| crystal | system | method | remark | result |
|---|---|---|---|---|
| amorphous oxide of Ga and Zn in the atomic ratio 2:1 | O atom (bonded to 1 Ga and 3 Zn at 1.96 to 2.02 Å), defect-free, melt-quenched sample 2 | LAK on r2SCAN geometries | such values missed their lab check; a learned potential made the glass | ¹⁷O quadrupolar coupling constant C_Q 3.11 MHz |
| amorphous oxide of Ga and Zn in the atomic ratio 5:1 | O atom (bonded to 3 Ga; 2.50 Å from the defect) at interstitial H (charge -1; as H on metal; nearest metals Ga at 1.5 Å, Ga at 1.8 Å, Ga at 3.0 Å, Ga at 3.1 Å and Ga at 3.2 Å) | LAK on r2SCAN geometries | such values missed their lab check; a learned potential made the glass; usually not the lowest form at this charge; the sign means little, as η is near 1 | ¹⁷O quadrupolar coupling constant C_Q 3.87 MHz |
| underdense amorphous InGaZnO4 of density 5.24 g/cm³ | O atom (bonded to 3 In and 1 Zn; 3.89 Å from the defect) at an O vacancy (charge +2; the missing O was bonded to 1 In, 1 Ga and 1 Zn; nearest metals In at 2.6 Å, Zn at 2.9 Å and Zn at 3.4 Å) | r2SCAN meta-GGA | such values missed their lab check; a learned potential made the glass; includes a lasting rearrangement of the glass | ¹⁷O quadrupolar coupling constant C_Q 4.31 MHz; η (EFG) 0.63 |
| amorphous oxide of In and Ga in the atomic ratio 1:5 | O atom (bonded to 3 Ga; 3.48 Å from the defect) at an O vacancy holding one H (charge +1; as H on metal; the missing O was bonded to 3 Ga; nearest metals Ga at 1.8 Å, Ga at 2.2 Å, Ga at 2.3 Å, Ga at 2.8 Å and Ga at 3.4 Å) | HSE06 on r2SCAN geometries | such values missed their lab check; a learned potential made the glass | ¹⁷O quadrupolar coupling constant C_Q 5.23 MHz |
| amorphous 10:1:1 indium-gallium-zinc oxide | O atom (bonded to 2 In and 1 Zn; 2.89 Å from the defect) at an O vacancy (charge 0; the missing O was bonded to 3 In; nearest metals In at 1.5 Å, In at 1.9 Å, In at 2.6 Å, In at 3.0 Å and In at 3.5 Å) | LAK on r2SCAN geometries | such values missed their lab check; a learned potential made the glass | ¹⁷O quadrupolar coupling constant C_Q 5.16 MHz |
| amorphous In-Ga-Zn oxide (In:Ga:Zn = 2:1:2) | O atom (bonded to 1 In, 1 Ga and 2 Zn; 3.54 Å from the defect) at interstitial H (charge -1; as H on metal; nearest metals Zn at 1.8 Å, In at 1.9 Å, Zn at 2.4 Å, In at 3.3 Å and Zn at 3.4 Å) | r2SCAN meta-GGA | such values missed their lab check; a learned potential made the glass; usually not the lowest form at this charge | ¹⁷O quadrupolar coupling constant C_Q -2.07 MHz; η (EFG) 0.88 |
| amorphous 1:1:4 indium-gallium-zinc oxide | O atom (bonded to 3 Ga; 2.83 Å from the defect) at an O vacancy (charge +2; the missing O was bonded to 1 In, 1 Ga and 2 Zn; nearest metals Zn at 1.7 Å, Zn at 2.1 Å, Ga at 2.3 Å, In at 2.7 Å and Zn at 3.1 Å) | HSE06 on r2SCAN geometries | such values missed their lab check; a learned potential made the glass | ¹⁷O quadrupolar coupling constant C_Q 5.92 MHz |
| amorphous 1:1:2 indium-gallium-zinc oxide | O atom (bonded to 2 Ga and 1 Zn at 1.84 to 2.01 Å), defect-free, melt-quenched sample 4 | r2SCAN with semicore states | such values missed their lab check; a learned potential made the glass | ¹⁷O quadrupolar coupling constant C_Q 3.84 MHz |
| amorphous 3:1:1 indium-gallium-zinc oxide | O atom (bonded to 1 In and 2 Ga at 1.85 to 2.12 Å), defect-free, melt-quenched sample 3 | HSE06 on r2SCAN geometries | such values missed their lab check; a learned potential made the glass | ¹⁷O quadrupolar coupling constant C_Q 5.27 MHz |
| glassy Ga2O3 | O atom (bonded to 4 Ga; 2.48 Å from the defect) at an O vacancy holding one H (charge -1; as H on metal; the missing O was bonded to 3 Ga; nearest metals Ga at 1.7 Å, Ga at 1.9 Å, Ga at 2.2 Å, Ga at 2.7 Å and Ga at 3.2 Å) | HSE06 on r2SCAN geometries | such values missed their lab check; a learned potential made the glass; metals trap two of the electrons, and in HSE06 such forms are almost never as stable as charge +1 | ¹⁷O quadrupolar coupling constant C_Q 4.16 MHz |
| amorphous oxide of In and Ga in the atomic ratio 3:1 | O atom (bonded to 3 In and 1 Ga; 3.01 Å from the defect) at interstitial H (charge +1; as a hydroxyl; nearest metals In at 2.5 Å, In at 2.7 Å, In at 2.7 Å, Ga at 2.8 Å and Ga at 2.9 Å) | HSE06 on r2SCAN geometries | such values missed their lab check; a learned potential made the glass; includes a lasting rearrangement of the glass | ¹⁷O quadrupolar coupling constant C_Q 2.80 MHz |
| amorphous 4:2:3 indium-gallium-zinc oxide | O atom (bonded to 2 In and 2 Zn; 2.48 Å from the defect) at an O vacancy holding one H (charge +1; as H on metal; the missing O was bonded to 3 In and 1 Zn; nearest metals In at 2.1 Å, In at 2.3 Å, Zn at 2.4 Å, In at 2.7 Å and Zn at 3.1 Å) | LAK on r2SCAN geometries | such values missed their lab check; a learned potential made the glass | ¹⁷O quadrupolar coupling constant C_Q 3.62 MHz |
| amorphous oxide of In and Ga in the atomic ratio 1:1 | O atom (bonded to 3 Ga; 3.81 Å from the defect) at interstitial H (charge +1; as a hydroxyl; nearest metals In at 2.7 Å, Ga at 2.7 Å, In at 2.7 Å, Ga at 2.8 Å and In at 2.9 Å) | r2SCAN meta-GGA | such values missed their lab check; a learned potential made the glass; includes a lasting rearrangement of the glass | ¹⁷O quadrupolar coupling constant C_Q 6.32 MHz; η (EFG) 0.29 |
| amorphous oxide of In and Zn in the atomic ratio 1:5 | O atom (bonded to 5 Zn; 2.62 Å from the defect) at interstitial H (charge -1; as H on metal; nearest metals Zn at 1.6 Å, In at 2.1 Å, Zn at 2.6 Å, Zn at 3.2 Å and Zn at 3.2 Å) | r2SCAN meta-GGA | such values missed their lab check; a learned potential made the glass; usually not the lowest form at this charge | ¹⁷O quadrupolar coupling constant C_Q 2.45 MHz; η (EFG) 0.20 |
| amorphous 5:1:3 indium-gallium-zinc oxide | O atom (bonded to 3 In and 1 Zn; 3.08 Å from the defect) at an O vacancy holding two H (charge 0; as two H on metals; the missing O was bonded to 3 In and 1 Zn; nearest metals In at 1.9 Å, In at 2.5 Å, In at 2.5 Å, Zn at 2.6 Å and In at 3.6 Å) | HSE06 on r2SCAN geometries | such values missed their lab check; a learned potential made the glass | ¹⁷O quadrupolar coupling constant C_Q -3.37 MHz |
| amorphous In-Zn oxide (In:Zn = 1:3) | O atom (bonded to 1 In and 3 Zn at 1.99 to 2.11 Å), defect-free, quenched sample 2 | r2SCAN meta-GGA | such values missed their lab check; a learned potential made the glass | ¹⁷O quadrupolar coupling constant C_Q 1.54 MHz; η (EFG) 0.55 |
| amorphous Ga-Zn oxide (Ga:Zn = 1:5) | O atom (neighbours Ga at 1.84 Å (which has 3 O), Zn at 1.98 Å (4 O), Zn at 2.01 Å (4 O), Zn at 2.26 Å (5 O); 2.86 Å from the defect) at an O vacancy (charge 0; the missing O was bonded to 2 Ga and 1 Zn; nearest metals Ga at 1.4 Å, Ga at 1.6 Å, Zn at 1.7 Å, Zn at 3.3 Å and Zn at 3.4 Å) | LAK on r2SCAN geometries | such values missed their lab check; a learned potential made the glass | ¹⁷O quadrupolar coupling constant C_Q 3.26 MHz; η (EFG) 0.20 |
| amorphous In-Ga-Zn oxide (In:Ga:Zn = 3:1:2) | O atom (bonded to 4 Zn; 3.40 Å from the defect) at an O vacancy (charge +2; the missing O was bonded to 2 In and 2 Zn; nearest metals Zn at 2.1 Å, In at 2.4 Å, In at 2.5 Å, Zn at 2.5 Å and In at 3.2 Å) | HSE06 on r2SCAN geometries | such values missed their lab check; a learned potential made the glass | ¹⁷O quadrupolar coupling constant C_Q -2.49 MHz |
| amorphous 2:1:1 indium-gallium-zinc oxide | O atom (bonded to 3 In and 1 Zn at 2.12 to 2.37 Å), defect-free, melt-quenched sample 5 | HSE06 on r2SCAN geometries | such values missed their lab check; a learned potential made the glass | ¹⁷O quadrupolar coupling constant C_Q -3.33 MHz |
| amorphous oxide of In and Zn in the atomic ratio 2:1 | O atom (bonded to 3 In; 2.72 Å from the defect) at an O vacancy holding two H (charge +2; as one H on metal and a hydroxyl; the missing O was bonded to 4 In; nearest metals In at 2.1 Å, In at 2.2 Å, In at 2.7 Å, In at 3.1 Å and In at 3.5 Å) | HSE06 on r2SCAN geometries | such values missed their lab check; a learned potential made the glass | ¹⁷O quadrupolar coupling constant C_Q 4.89 MHz |
| amorphous 4:1:1 indium-gallium-zinc oxide | O atom (bonded to 4 In; 3.27 Å from the defect) at an O vacancy holding two H (charge +2; as one H on metal and a hydroxyl; the missing O was bonded to 3 In and 1 Zn; nearest metals Zn at 1.9 Å, In at 2.1 Å, In at 2.2 Å, In at 2.4 Å and In at 3.6 Å) | LAK on r2SCAN geometries | such values missed their lab check; a learned potential made the glass | ¹⁷O quadrupolar coupling constant C_Q -2.86 MHz |
| glassy In2O3 | O atom (bonded to 3 In; 1.99 Å from the defect) at interstitial H (charge +1; as a hydroxyl; nearest metals In at 2.7 Å, In at 2.8 Å, In at 3.1 Å, In at 3.2 Å and In at 3.2 Å) | LAK on r2SCAN geometries | such values missed their lab check; a learned potential made the glass; includes a lasting rearrangement of the glass | ¹⁷O quadrupolar coupling constant C_Q 3.23 MHz |
| amorphous 2:2:1 indium-gallium-zinc oxide | O atom (bonded to 2 In and 1 Ga at 1.82 to 2.15 Å), defect-free, melt-quenched sample 7 | LAK on r2SCAN geometries | such values missed their lab check; a learned potential made the glass; the sign means little, as η is near 1 | ¹⁷O quadrupolar coupling constant C_Q 3.81 MHz |
| amorphous 1:3:2 indium-gallium-zinc oxide | O atom (bonded to 1 In, 2 Ga and 1 Zn at 1.96 to 2.19 Å), defect-free, melt-quenched sample 5 | HSE06 on r2SCAN geometries | such values missed their lab check; a learned potential made the glass | ¹⁷O quadrupolar coupling constant C_Q -1.63 MHz |
| amorphous 1:4:1 indium-gallium-zinc oxide | O atom (bonded to 3 Ga; 3.03 Å from the defect) at an O vacancy (charge +2; the missing O was bonded to 3 Ga; nearest metals Ga at 1.8 Å, Ga at 2.1 Å, Ga at 2.3 Å, In at 2.8 Å and Ga at 3.3 Å) | HSE06 on r2SCAN geometries | such values missed their lab check; a learned potential made the glass; includes a lasting rearrangement of the glass | ¹⁷O quadrupolar coupling constant C_Q -5.13 MHz |